First-principles data

1. fluorosilicate glass (SiOF) with 7 atomic percent fluorine (model composition Si36F8O68), reaction Si-F + HCl → Si-Cl + HF of one molecule with one Si-F bond, one 1.58 Å bond chosen for a low-energy final state, first coordination shell 1 F + 3 O around the attacked Si and 1 Si around the leaving F: r2SCAN on r2SCAN+rVV10 geometries (remark: the same calculation in r2SCAN+rVV10 missed its lab check on reaction energies; the glass is a bond-switching model) E(reacted glass) + E(gas-phase by-product) − E(pristine glass) − E(gas-phase reactant) 0.56 eV
2. m-HfO2(-111) (clean), reaction HfCl4 → HfCl3* + Cl* (dissociative adsorption), in-plane supercell area 1.31 nm²: HSE06-D3(BJ)//r2SCAN+rVV10 (remark: not checked against measurements) pre-reaction adsorption energy, negative when bound -3.72 eV, E_rxn (product vs. separated reactants) -3.40 eV
3. HfZrO4 [P-1], C on Zr's site, an ordered alloy: G0W0 from r2SCAN + r2SCAN relaxation energies (remark: a charge may not be stable; the carriers may be the host's own; the host's gap may be too narrow; the carriers probably lie mostly on the host's atoms; not converged with the cell's size; not checked against measurements) trap level E_t − E_v (+4/+3) 0.50 eV
4. AlH(CH3)Cl* → AlHCl* + CH3* on Al/Rh-terminated RhAl(110): harmonic transition-state theory on optB88-vdW//rev-vdW-DF2 (remark: the same calculation in rev-vdW-DF2 missed its lab check on barriers; a bond is so stretched that an adsorbate may be little more than its pieces) log10 of the site-normalized backward rate constant in s⁻¹ at unit coverages, 300 °C 9.5
5. Al–Cl scission in adsorbed Al(N(CH3)2)2Cl yielding surface-bound Al(N(CH3)2)2 and Cl fragments on Al/Ni-terminated NiAl(110): rev-vdW-DF2 (remark: the saddle has no imaginary mode on a rigid slab) Al-Cl bond length in the transition state (breaking bond) 2.80 angstrom, net atomic Bader charges summed over the adsorbate in the transition state -0.39 e, ΔE_ZPE‡ for the forward reaction -0.07 eV
6. SiH2Cl surface species on a TaSi2(10-12) slab with silicon termination: RPBE//rev-vdW-DF2 (remark: the same calculation in rev-vdW-DF2 missed its lab check) energy of formation from SiH4(g), HCl(g) and H2(g) -0.99 eV
7. single Cl atom inserted into amorphous TaN, in one cell, at the highest saddle of the easiest endless path, with nearby atoms Ta 2.36, Ta 2.38, N 2.44, Ta 2.44, N 2.50, N 2.57, N 2.64, N 2.68, Ta 2.69 Å away, without zero-point energy: PBEsol on rescaled r2SCAN geometries (remark: not checked against measurements; the glass itself settled at a site, which makes this unsure; the glass itself settled at a saddle, which makes this unsure; a most stable site has a host atom moved to another place, and a lower one may have been missed; for H in metallic glasses such barriers are mostly above the measured ones; a learned potential made the glass) diffusivity activation energy (E_a) 3.65 eV
8. alpha-Ti [P63/mmc], (10-11) top surface, current in that plane and perpendicular to [-12-10], single crystal with fully diffuse surfaces: PBEsol + a Boltzmann size-effect model (remark: the lattice has imaginary phonons at 295 K in one or more functionals) thin-film resistivity at 295 K and 5 nm thickness 58.0 micro-ohm cm, thin-film resistivity at 295 K and 10 nm thickness 52.5 micro-ohm cm, thin-film resistivity at 295 K and 20 nm thickness 50.0 micro-ohm cm
9. reaction Pt(CH3)3(Cp)* → Pt(CH3)2(Cp)* + CH3* on Si-terminated PtSi(011) (axes b < a < c): rev-vdW-DF2 (remark: this method puts whole depositions too far uphill) ΔE of reaction with adsorbates at infinite separation -2.98 eV
10. cubic Ir [Fm-3m], substrate-free layer, 1.16 nm thick, parallel to the (100) plane, 6 atomic layers thick, top surface covered by an ordered chlorine overlayer at 6.7 atoms nm⁻²: r2SCAN optimized spacing between layers 1 and 2, counted from the top surface 1.859 angstrom, optimized spacing between layers 2 and 3, counted from the top surface 1.928 angstrom, optimized spacing between layers 3 and 4, counted from the top surface 1.940 angstrom
11. gas-phase reaction Fe(C6H6)(cod) → Fe(cod) + C6H6, cod: 1,5-cyclooctadiene: ωB97M-V//PBE0-D3(BJ) (remark: not checked against measurements; unsure, as CCSD(T) disagrees; spin-contaminated; a ground state's spin is unsure) bond dissociation enthalpy, ΔH_298 170.0 kJ mol⁻¹, reaction free energy at 298 K and 1 bar 110 kJ mol⁻¹, reaction free energy at 500 K and 1 bar 68 kJ mol⁻¹, reaction free energy at 700 K and 1 bar 27 kJ mol⁻¹
12. amorphous oxide with a metal composition of In:Ga:Zn = 10:1:1, Zn atom (bonded to 4 O; to 5 O without the defect; 2.27 Å from the defect) at an O vacancy (charge +2; the missing O was bonded to 3 In and 1 Zn; nearest metals Zn at 2.3 Å, In at 2.3 Å, In at 2.4 Å, In at 2.7 Å and Zn at 3.1 Å): HSE06 on r2SCAN geometries (remark: such values missed their lab check; a learned potential made the glass) ⁶⁷Zn quadrupolar coupling constant C_Q 23.2 MHz
13. gaseous styrene⁺, doublet, cation of: styrene: ωB97X-D3(BJ) vibrational zero-point energy 3.654 eV
14. bare W(110), tetrakis(ethylmethylamido)hafnium adsorbed on a full inhibitor layer of butanethiol (bound by BuSH → C4H9* + S* + ½ H2; 2.7 per nm²), 1.48 nm² cell: transition-state theory on r2SCAN+rVV10 (remark: not checked against measurements; with estimated vibrations) Arrhenius E_des for intact molecular desorption at 250 °C 0.99 eV, lg(A/s⁻¹) for desorption of the undissociated molecule, T = 250 °C 20.4, decadic logarithm of the molecular desorption rate constant in s⁻¹ at 150 °C 8.7, decadic logarithm of the molecular desorption rate constant in s⁻¹ at 250 °C 10.9, decadic logarithm of the molecular desorption rate constant in s⁻¹ at 350 °C 12.5
15. non-crystalline In-Ga oxide of metal composition In:Ga = 1:1, Ga atom (neighbours O at 1.89, 1.92, 1.96, 2.03 and 2.06 Å; nearest metal In at 3.09 Å; 2.54 Å from the defect) at interstitial H (charge +1; as a hydroxyl; nearest metals Ga at 2.5 Å, Ga at 2.7 Å, In at 2.7 Å, In at 2.7 Å and Ga at 2.8 Å): HSE06 ΔSCF on r2SCAN geometries (remark: not checked against measurements; a learned potential made the glass; without the cell's charged background, about 0.2 eV higher per unit of positive charge) XPS chemical shift ΔE_b of the Ga 2p level relative to its mean in the defect-free film 0.56 eV
16. transformation of HF plus GeHF(GeH3)2 into GeF2(GeH3)2 plus H2 under aqueous conditions, undissociated species, c = 1 mol/L, pure H2O as implicit solvent only: DLPNO-CCSD(T)/CBS//B3LYP-D4 plus ωB97M-V/SMD solvation (remark: checked against only a few measurements; the continuum hydrates HF too weakly) reaction free energy at 25 °C -39.3 kJ mol⁻¹
17. splitting of AlH2(N(CH3)2)* into AlH2* and N(CH3)2* on the Al/Ir termination of IrAl(110): harmonic transition-state theory on r2SCAN+rVV10//rev-vdW-DF2 (remark: the same calculation in rev-vdW-DF2 missed its lab check on barriers; a bond is so stretched that an adsorbate may be little more than its pieces) log10 of the forward rate coefficient in s⁻¹ at 200 °C 0.0, log10 of the forward rate coefficient in s⁻¹ at 300 °C 1.9, log10 of the forward rate coefficient in s⁻¹ at 400 °C 3.3, log10 of the site-normalized backward rate constant in s⁻¹ at unit coverages, 300 °C 10.0
18. an adlayer of atomic Si on Si-terminated tetragonal WSi2(112), 1.24 nm² cell: RPBE//rev-vdW-DF2 (remark: not checked against measurements; at best metastable in rev-vdW-DF2) adsorbate formation energy averaged over the layer, 19.3 nm⁻², with chemical potentials set by SiH4(g) and H2(g) 0.36 eV
19. SiH3N(CH3)2 + HCOOH → SiH3OCHO + HN(CH3)2 (gas-phase protonolysis): ωB97X-D3(BJ) reaction entropy change ΔS at 298 K and a pressure of 1 bar -3.5 J/(mol K), ZPE contribution to the enthalpy of reaction 2.4 kJ mol⁻¹
20. polar o-HfO2 with 6.25% of the cations replaced by Si, ε = -1% (biaxial), (111) film, Hf30Si2O64 SQS supercell, uniform P reversal along the tetragonal-mediated path: r2SCAN (remark: not checked against measurements; the tetragonal structure is distorted) energy barrier to polarisation reversal, ΔE_b 24.0 meV per formula unit, E_reversed − E_initial (dopants fixed in place) 11.2 meV per formula unit, switched charge density along c divided by two (P_s) 37.4 μC cm⁻²
21. reaction Si3H8* → SiH3SiH2* + SiH3* on Si-terminated C54-TiSi2(111) precovered with 8.8 Si per nm², slab cell with a surface area of 1.36 nm²: harmonic transition-state theory on RPBE//rev-vdW-DF2 log10 of the site-normalized backward rate constant in s⁻¹ at unit coverages, 300 °C -4.3, base-10 logarithm of the reactive sticking coefficient at 300 °C -16.7
22. neutral Mg atom interacting with a neutral Zn atom in vacuum, lowest state found, V(r)/(Z_1Z_2e²/4πε_0r): scalar-relativistic r2SCAN (remark: not checked against measurements) Coulomb screening function at an internuclear distance of 0.5 Å 0.0691, Coulomb screening function at an internuclear distance of 0.6 Å 0.0481, Coulomb screening function at an internuclear distance of 0.7 Å 0.0343, Coulomb screening function at an internuclear distance of 0.8 Å 0.0236, Coulomb screening function at an internuclear distance of 0.9 Å 0.0161, Coulomb screening function at an internuclear distance of 1 Å 0.0112
23. a-Ta2O5 with a surface OH coverage of 4.7 per nm², reaction O-H* + Hf(NO3)4 → O-Hf(NO3)3* + HNO3, in-plane cell area 1.27 nm²: r2SCAN+rVV10 (remark: one patch of a glass that a learned potential made; the saddle may be that of another motion; the slab has a lower form) ΔE_ZPE of the transition state with respect to the isolated reactants 0.05 eV
24. (101) surface of α-cristobalite SiO2 with a single-silanol density of 4.9 nm⁻², O atom (in Cl3HOTa; bonded to H and Ta; accepting an H bond from O) of the adsorbed product of the step O-TaCl4* + H2O → O-TaCl3(OH)* + HCl (earlier: TaCl5 binds at O-H and loses Cl as HCl), at a coverage of 0.61/nm²: PBEsol ΔSCF on r2SCAN+rVV10 geometries (remark: its lab check passed, but had no case like this; the product may have lower forms) O 1s XPS binding energy referred to the vacuum level of the surface before adsorption and calibrated to a single measured peak 538.24 eV, O 1s BE shift from the substrate signal 0.30 eV
25. wurtzite Al0.67Sc0.33N containing 16.7 at.% gallium relative to total cations, biaxially strained (-3%) (0001) film, single Al24Sc16Ga8N48 SQS, coherent polarization reversal through the layered hexagonal phase: LDA switched charge density along c divided by two (P_s) 131.7 μC cm⁻²
26. single copper adatom at an A-type step, with its square microfacet, on Al(111): transition-state theory on r2SCAN+rVV10 (remark: this method missed its lab check on barriers) hopping rate per path along the step edge, at its foot, at 25 °C 210 s⁻¹, hopping rate per path along the step edge, at its foot, at 100 °C 25000 s⁻¹, hopping rate per path along the step edge, at its foot, at 250 °C 5.8e+06 s⁻¹, hopping rate per path along the step edge, at its foot, at 400 °C 1.2e+08 s⁻¹
27. adsorption system of TaCl5 on hydroxylated ZrO2(-111) (monoclinic phase), 4.5 bridging OH nm^-2, undissociated, 0.75 molecules/nm²: r2SCAN+rVV10 (remark: a bond of the surface opens) d_min(Cl_ads-Zr_surf) 2.80 angstrom, d_min(Ta_ads-O_surf) 1.83 angstrom, min. d(H···Cl), H-bond with surface O-H as the donor 2.16 angstrom, maximum change in Ta–Cl bond length upon adsorption 0.213 angstrom
28. H2 surface species on an Al3Ta(110) slab with aluminum termination: detailed balance with unit sticking on optB88-vdW//rev-vdW-DF2 (remark: the same calculation in rev-vdW-DF2 missed its lab check on binding energies) log10 k_des(200 °C) in s⁻¹ 11.5, log10 k_des(300 °C) in s⁻¹ 11.4, log10 k_des(400 °C) in s⁻¹ 11.4
29. gas-phase dissociative electron attachment e⁻ + SnMe3(NSi2H6) → SnMe3 + NSi2H6⁻: ωB97M-V//ωB97X-D3(BJ) (remark: not checked against measurements) thermodynamic threshold energy at 0 K 0.80 eV
30. reaction cyclo[C(CH2CH3)CH2CH2CH2CH2]* → cyclo[C(CH2CH3)CH2CH2CH2CH]* + H* on Ni/Si-terminated NiSi(010) (axes b < a < c): harmonic transition-state theory on r2SCAN+rVV10//rev-vdW-DF2 (remark: the same calculation in rev-vdW-DF2 missed its lab check on barriers) log10 of the forward rate coefficient in s⁻¹ at 200 °C 2.2, log10 of the forward rate coefficient in s⁻¹ at 300 °C 4.1, log10 of the forward rate coefficient in s⁻¹ at 400 °C 5.4, log10 of the site-normalized backward rate constant in s⁻¹ at unit coverages, 300 °C -3.4
31. formation of NH2* and HI* from NH3* and I* on the nitrogen-terminated (10-11) facet of ε-TaN: RPBE//rev-vdW-DF2 E_act vs. separately adsorbed reactants 2.40 eV
32. orthorhombic ZrSi2 [Cmcm], Cl interstitial (Cl_i): LAK + defect scattering theory (remark: not checked against measurements; a host atom left its site as it relaxed; another form has nearly the same energy) isotropic average of the dilute-limit defect resistivity per at.% 70.7 μΩ cm per at.%